According to transition-state theory on rev-vdW-DF2//r2SCAN+rVV10, the reaction [C3H4F3S]* + MoCl5 → Cl* + [C3H4F3S]MoCl4 at a full inhibitor layer of CF3C2H4SH (bound by CF3C2H4SH → C3H4SF3* + ½ H2; 5.6 per nm²), less one molecule per cell, on clean TiN(100) surface (1.78 nm² cell, gas at 10 Pa) (remark: not checked against measurements; from a constrained structure, not a true saddle; in the adsorbed product the ligand only bridges to the surface; its electronic state is in doubt; other bonds change too; the top may be a constrained point on the way into the layer; with estimated vibrations) has a log10 of the net rate per site in s⁻¹ at 250 °C, for this reaction in the absence of competing ones of -13.3, a log10 of the net rate per site in s⁻¹ at 400 °C, for this reaction in the absence of competing ones of -10.8 and a log10 of the net rate per site in s⁻¹ at 550 °C, for this reaction in the absence of competing ones of -9.3.